{"compound": "bare amorphous InGaZnO4 substrate", "system": "surface Ga atom (bonded to 4 O, and to N of the adsorbate; 1.8 Å below the adsorbate-free surface's top heavy atom) beside intact adsorbed Ti(NMe2)4, at a coverage of 0.86/nm²", "method": "PBEsol ΔSCF on r2SCAN+rVV10 geometries", "remark": "its lab check passed, but had no case like this; one small patch, and a learned potential made the glass; its calibration, in a metal, may not carry over; at best metastable, as a reacted form is lower", "Ga 2p3/2 XPS binding energy referred to the vacuum level of the surface before adsorption and calibrated to a single measured peak [eV]": 1122.50}